Calculations on an Ir substitutional on Ge in argutite (GeO₂) (global-minimum configuration found for each charge state) with DD-r²SCAN (remark: not checked against measurements) yield a relaxation volume (charge state -1, electron reservoir at the VBM) of 6.8 Å3, a ΔV_rel (q = -1, EF = EC) of -1.5 Å3, a linear strain dependence of the formation energy under in-plane biaxial tension on (001), defect charge -1, Fermi level pinned at the valence band edge of -103 meV/% and a formation energy change per unit tensile strain under [100] uniaxial stress, q = -1, EF at the valence band maximum of -27 meV/%. With DFT-r2SCAN, we obtain for B hopping between interstitial positions in NbSi₂ (P6₂22, #180) (highest saddle on the diffusion path lying in the (001) plane, nearest neighbours of B: 2 Si, 1 Nb, host Si displaced from lattice positions) (remark: rough, from a coarse k-mesh) a trace of the relaxation volume tensor of 8.5 Å3.